## (112) surface of tetragonal (P42/nmc) HfO2, indexed on the primitive cell, with water at a chemical potential of -1.5 eV from a free molecule's energy at 0 K, lowest termination found
r2SCAN+rVV10 results
remark: this method missed its lab check
surface energy: 1.56 J/m²